Calculated properties

hydroxylated monoclinic HfO2(-111), with 2.3 terminal OH and 2.3 bridging OH per nm², reaction O-H* + O-HfBr3* → (O)2HfBr2* + HBr (later ligand exchange; following O-H* + HfBr4 → O-HfBr3* + HBr; the grafted Hf is bonded to two O and one OH of the surface), 1.31 nm² cell by transition-state theory on rev-vdW-DF2//r2SCAN+rVV10 (remark: r2SCAN+rVV10 missed its lab check on barriers; a lower path may exist; other bonds change too; the products lie above the transition state; the saddle may be that of another motion) => log10 of the rate constant in s⁻¹ at 100 °C -9.8, log10 of the rate constant in s⁻¹ at 200 °C -4.9, log10 of the rate constant in s⁻¹ at 300 °C -1.7, log10 of the rate constant in s⁻¹ at 400 °C 0.5
silicon (100)-(2×1) with a single hydrogen on each dimer atom, etch step (*Si)2(*SiH)Si(OH) + H2O(g) + H2O(g) → (*Si)2Si(OH)2 + *SiH2 + H2O(g) (H2O breaking the Si-Si dimer bond, with a second H2O as the proton's relay), 1.18 nm^2 surface supercell by transition-state theory on HSE06-D3(BJ)//r2SCAN+rVV10 (remark: r2SCAN+rVV10 missed its lab check on barriers) => log10 of the rate coefficient in s⁻¹ for crossing the activation barrier from the adsorbed state, 25 °C -9.0, log10 of the rate coefficient in s⁻¹ for crossing the activation barrier from the adsorbed state, 250 °C -0.4, log10 of the rate coefficient in s⁻¹ for crossing the activation barrier from the adsorbed state, 600 °C 4.2
α-cristobalite SiO2(101) with 4.9 single silanols per nm², etch step (*O)2(*S)SiF + HF(g) + HF(g) → (*O)2SiF2 + *SH + HF(g) (HF breaking the Si-S back bond, with a second HF as the proton's relay; S in place of one of the site's O neighbours), 1.63 nm² cell by transition-state theory on HSE06-D3(BJ)//r2SCAN+rVV10 with a CCSD(T) cluster correction (remark: r2SCAN+rVV10 missed its lab check on barriers) => log₁₀[k(25 °C)/s⁻¹] for reaction from the adsorbed complex -15.5, log₁₀[k(250 °C)/s⁻¹] for reaction from the adsorbed complex -4.0, log₁₀[k(600 °C)/s⁻¹] for reaction from the adsorbed complex 2.1
Ge(001) surface with a 2×1 surface unit cell and H termination, reaction H* + H* → H2(g) (recombinative desorption) at neighbouring atoms of two dimers in one row (Ge-H and Ge-H), periodic surface cell, 2.56 nm² by transition-state theory on HSE06-D3(BJ)//r2SCAN+rVV10 (remark: r2SCAN+rVV10 missed its lab check on barriers) => log10 of the rate constant in s⁻¹ at 300 °C -1.5, log10 of the rate constant in s⁻¹ at 400 °C 0.7, log10 of the rate constant in s⁻¹ at 500 °C 2.3
otherwise H-terminated 1 ML Si on Ge(001)-(2×1), reaction Cl* + H* → HCl(g) (recombinative desorption) at neighbouring atoms of two dimers in one row (Si-Cl and Si-H), periodic surface cell, 2.56 nm² by transition-state theory on HSE06-D3(BJ)//r2SCAN+rVV10 (remark: r2SCAN+rVV10 missed its lab check on barriers; a state with two lone dangling bonds may have a lower, spin-polarized form; the products lie above the transition state; the saddle may be that of another motion) => log10 of the rate constant in s⁻¹ at 300 °C -11.5, log10 of the rate constant in s⁻¹ at 400 °C -7.8, log10 of the rate constant in s⁻¹ at 500 °C -5.0
bare ZrN(100), etch step *NH + HCl(g) → Cl (on 1 Zr) + *NH-H (HCl splitting its H-Cl bond; once the site has reacted with 1 HCl), 1.36 nm² cell by transition-state theory on r2SCAN+rVV10 (remark: not checked against measurements; a barrierless path may exist) => log10 of the rate coefficient in s⁻¹ for crossing the activation barrier from the adsorbed state, 25 °C 6.5, log10 of the rate coefficient in s⁻¹ for crossing the activation barrier from the adsorbed state, 250 °C 9.3, log10 of the rate coefficient in s⁻¹ for crossing the activation barrier from the adsorbed state, 600 °C 10.9
bare (10-10) face of hexagonal wurtzite ZnO, ligand transfer O* + Hacnac → O-H* + acnac* (acnac = 4-iminopent-2-en-2-olate), which hands acnac to a top Zn atom (originally bonded to 3 O), 1.34 nm^2 surface supercell by transition-state theory on r2SCAN+rVV10 (remark: not checked against measurements) => log10 of the rate coefficient in s⁻¹ for crossing the activation barrier from the adsorbed state, 150 °C 11.8, log10 of the rate coefficient in s⁻¹ for crossing the activation barrier from the adsorbed state, 250 °C 12.0, log10 of the rate coefficient in s⁻¹ for crossing the activation barrier from the adsorbed state, 350 °C 12.1
bare (10-10) surface of AlN, etch step CHF3(g) → CF2 (near the surface, with no covalent bond to it) + F (on 1 Al) + H (on 1 N) (CHF3 breaking its C-F bond), supercell cross-section 0.93 nm² by transition-state theory on r2SCAN+rVV10 (remark: not checked against measurements) => log₁₀[k(25 °C)/s⁻¹] for reaction from the adsorbed complex 8.7, log₁₀[k(250 °C)/s⁻¹] for reaction from the adsorbed complex 10.6, log₁₀[k(600 °C)/s⁻¹] for reaction from the adsorbed complex 11.8
otherwise H-terminated 4H-SiC(0001) with bilayer steps, reaction SiH2Cl* + H* → SiH2* + HCl(g) (elimination from an adsorbed fragment; the group's Cl leaves with the other site's H) at an atom of a step's edge and the lower terrace's nearest (C-SiH2Cl and Si-H), periodic surface cell, 2.62 nm² by transition-state theory on rev-vdW-DF2//r2SCAN+rVV10 (remark: not checked against measurements; the reference surface relaxed to a lower form) => log10 of the rate constant in s⁻¹ at 1100 °C 5.8, log10 of the rate constant in s⁻¹ at 1350 °C 7.0, log10 of the rate constant in s⁻¹ at 1600 °C 7.9
clean Si(001)-2×1, with its top layer of Ge, reaction As (second layer) + Ge (top layer) → As (top layer) + Ge (second layer) (direct exchange between the top two layers; the two bonded atoms swap places directly, with no adatom or vacancy to help), 2.36 nm² cell by transition-state theory on rev-vdW-DF2//r2SCAN+rVV10 (remark: not checked against measurements; its electronic state is in doubt) => log10 of the rate constant in s⁻¹ at 400 °C 3.7, log10 of the rate constant in s⁻¹ at 600 °C 5.9, log10 of the rate constant in s⁻¹ at 800 °C 7.3, log10 of the rate constant in s⁻¹ at 1000 °C 8.2
GaAs (110) surface, otherwise clean, reaction CH3* + H* → CH4(g) (recombinative desorption) at two bonded surface atoms (Ga-CH3 and As-H), periodic surface cell, 1.35 nm² by transition-state theory on rev-vdW-DF2//r2SCAN+rVV10 (remark: r2SCAN+rVV10 missed its lab check on barriers; a higher saddle may lie on the way) => log10 of the rate constant in s⁻¹ at 400 °C 2.6, log10 of the rate constant in s⁻¹ at 550 °C 4.5, log10 of the rate constant in s⁻¹ at 700 °C 5.9
unpassivated, adsorbate-free Si(001) surface, 2×1, reaction BH3(g) → BH2* + H* (dissociative adsorption; BH2 goes to the Si atom and H to the P atom) at the two atoms of one dimer (bare Si and bare P), periodic surface cell, 2.36 nm² by transition-state theory on rev-vdW-DF2//r2SCAN+rVV10 (remark: r2SCAN+rVV10 missed its lab check on barriers; a lower path may exist) => lg(k/s⁻¹), adsorbed state → TS, at 400 °C 7.0, lg(k/s⁻¹), adsorbed state → TS, at 600 °C 8.6, lg(k/s⁻¹), adsorbed state → TS, at 800 °C 9.7, lg(k/s⁻¹), adsorbed state → TS, at 1000 °C 10.4
otherwise clean (2×1)-Si(001) with a lone Ga atom right below the active site, reaction H* + H* → H2(g) (recombinative desorption) at neighbouring atoms of two dimers in one row (Si-H and Si-H), periodic surface cell, 2.36 nm² by transition-state theory on rev-vdW-DF2//r2SCAN+rVV10 (remark: r2SCAN+rVV10 missed its lab check on barriers; a bare dimer is flat rather than buckled in some state) => log10 of the rate constant in s⁻¹ at 400 °C 0.2, log10 of the rate constant in s⁻¹ at 600 °C 3.5, log10 of the rate constant in s⁻¹ at 800 °C 5.5, log10 of the rate constant in s⁻¹ at 1000 °C 6.9
GaN(0001), with OH on three in four of the top Ga atoms and H2O on the rest, reaction O-H* + Hf(NMe2)4 → O-Hf(NMe2)3* + HNMe2 (first ligand exchange), periodic surface cell, 1.05 nm² by transition-state theory on HSE06-D3(BJ)//r2SCAN+rVV10 (remark: r2SCAN+rVV10 missed its lab check on barriers; a barrierless path may exist; a lower path may exist; the polar slab has an unscreened field) => lg(k/s⁻¹), adsorbed state → TS, at 100 °C 8.5, lg(k/s⁻¹), adsorbed state → TS, at 200 °C 9.4, lg(k/s⁻¹), adsorbed state → TS, at 300 °C 10.0, lg(k/s⁻¹), adsorbed state → TS, at 400 °C 10.4